{"compound": "5-layer stack of H-MoTe2 in AbA BcB AbA CaC AbA stacking", "system": "stacking order: bottom → top, anions: uppercase", "method": "rev-vdW-DF2 with spin-orbit coupling", "remark": "not checked against measurements", "conduction band minimum relative to the vacuum above (at 0.63 of the way from Γ to K) [eV]": -4.155, "share of the conduction band minimum on layer 1 from the bottom [%]": 4, "share of the conduction band minimum on layer 2 from the bottom [%]": 12, "share of the conduction band minimum on layer 3 from the bottom [%]": 30, "share of the conduction band minimum on layer 4 from the bottom [%]": 41, "share of the conduction band minimum on layer 5 from the bottom [%]": 14}